PaOTeBr (R3m) by r2SCAN+rVV10 shifted to the HSE06 gap -> refractive index n (λ → ∞) 3.32, high-frequency relative permittivity 11.0, refractive index n (λ = 589 nm) 3.42, birefringence in the long-wavelength limit 0.379, birefringence at 589 nm 0.506, optical absorption edge at 1 μm⁻¹ (direct transitions only) 0.90 eV
K2NaAlAs2 (Ibam) by r2SCAN+rVV10 shifted to the HSE06 gap -> refractive index n (λ → ∞) 2.51, high-frequency relative permittivity 6.29, refractive index n (λ = 589 nm) 2.87, birefringence in the long-wavelength limit 0.106, birefringence at 589 nm 0.152, optical absorption edge at 1 μm⁻¹ (direct transitions only) 2.22 eV
barium gallate (Ama2) by r2SCAN shifted to the HSE06 gap -> refractive index n (λ → ∞) 1.75, high-frequency relative permittivity 3.07, refractive index n (λ = 589 nm) 1.78, birefringence in the long-wavelength limit 0.026, birefringence at 589 nm 0.027, Abbe number 42
Cs2RbK2ReO6 (C2/m) by r2SCAN shifted to the HSE06 gap -> refractive index n (λ → ∞) 1.96, high-frequency relative permittivity 3.84, refractive index n (λ = 589 nm) 2.04, birefringence in the long-wavelength limit 0.052, birefringence at 589 nm 0.066, Abbe number 16
NaAuThTe<sub>3</sub> (Cmcm) by r2SCAN+rVV10 shifted to the HSE06 gap -> refractive index n (λ → ∞) 3.03, high-frequency relative permittivity 9.20, refractive index n (λ = 589 nm) 3.64, birefringence in the long-wavelength limit 0.109, birefringence at 589 nm 0.425, optical absorption edge at 1 μm⁻¹ (direct transitions only) 1.67 eV
CsTl<sub>2</sub>Cu<sub>2</sub>F<sub>7</sub> (Immm) by r2SCAN shifted to the HSE06 gap -> refractive index n (λ → ∞) 1.74, high-frequency relative permittivity 3.02, refractive index n (λ = 589 nm) 1.77, birefringence in the long-wavelength limit 0.100, birefringence at 589 nm 0.115, Abbe number 30
CsRb<sub>2</sub>Ag<sub>3</sub>P<sub>2</sub> (R-3m) by r2SCAN+rVV10 shifted to the HSE06 gap -> refractive index n (λ → ∞) 2.62, high-frequency relative permittivity 6.88, refractive index n (λ = 589 nm) 3.22, birefringence in the long-wavelength limit 0.088, birefringence at 589 nm 0.353, optical absorption edge at 1 μm⁻¹ (direct transitions only) 1.95 eV
CrO(PO<sub>4</sub>) (Cc) by r2SCAN+U shifted to the HSE06 gap -> refractive index n (λ → ∞) 1.88, high-frequency relative permittivity 3.52, refractive index n (λ = 589 nm) 1.93, birefringence in the long-wavelength limit 0.071, birefringence at 589 nm 0.077, Abbe number 20
Cs<sub>2</sub>NpI<sub>2</sub>Br<sub>4</sub> (I4/mmm) by r2SCAN+rVV10 shifted to the HSE06 gap -> refractive index n (λ → ∞) 1.89, high-frequency relative permittivity 3.58, refractive index n (λ = 589 nm) 1.96, birefringence in the long-wavelength limit 0.051, birefringence at 589 nm 0.072, optical absorption edge at 1 μm⁻¹ (direct transitions only) 2.91 eV
SrAg2SnSe2S2 (C2) by r2SCAN+rVV10 shifted to the HSE06 gap -> refractive index n (λ → ∞) 2.61, high-frequency relative permittivity 6.83, refractive index n (λ = 589 nm) 2.93, birefringence in the long-wavelength limit 0.238, birefringence at 589 nm 0.408, optical absorption edge at 1 μm⁻¹ (direct transitions only) 2.10 eV
C<sub>6</sub>H<sub>13</sub>ClN<sub>2</sub> (Cmc2<sub>1</sub>) by r2SCAN+rVV10 shifted to the HSE06 gap -> refractive index n (λ → ∞) 1.64, high-frequency relative permittivity 2.70, refractive index n (λ = 589 nm) 1.66, birefringence in the long-wavelength limit 0.019, birefringence at 589 nm 0.021, Abbe number 61
HfVO<sub>4</sub> (P2/c) by r2SCAN+U shifted to the HSE06 gap -> refractive index n (λ → ∞) 2.26, high-frequency relative permittivity 5.10, refractive index n (λ = 589 nm) 2.32, birefringence in the long-wavelength limit 0.133, birefringence at 589 nm 0.145, Abbe number 25
Fr<sub>6</sub>SnCl<sub>8</sub> (R-3) by r2SCAN+rVV10 shifted to the HSE06 gap -> refractive index n (λ → ∞) 1.74, high-frequency relative permittivity 3.02, refractive index n (λ = 589 nm) 1.77, birefringence in the long-wavelength limit 0.002, birefringence at 589 nm 0.003, Abbe number 28
BaSnVF6 (P1) by r2SCAN+U shifted to the HSE06 gap -> refractive index n (λ → ∞) 1.70, high-frequency relative permittivity 2.88, refractive index n (λ = 589 nm) 1.73, birefringence in the long-wavelength limit 0.046, birefringence at 589 nm 0.050, Abbe number 29
half-Heusler HfRhAs (F-43m) by r2SCAN shifted to the HSE06 gap -> refractive index n (λ → ∞) 3.87, high-frequency relative permittivity 15.0, refractive index n (λ = 589 nm) 4.33, optical absorption edge at 1 μm⁻¹ (direct transitions only) 1.04 eV, theoretical absorption edge offset above E<sub>g</sub> 0.05 eV, optical absorption edge at 10 μm⁻¹ (direct transitions only) 2.19 eV
Rb<sub>2</sub>HgCl<sub>2</sub>F<sub>2</sub> (I4/mmm) by r2SCAN+rVV10 shifted to the HSE06 gap -> refractive index n (λ → ∞) 1.67, high-frequency relative permittivity 2.80, refractive index n (λ = 589 nm) 1.70, birefringence in the long-wavelength limit 0.103, birefringence at 589 nm 0.112, Abbe number 34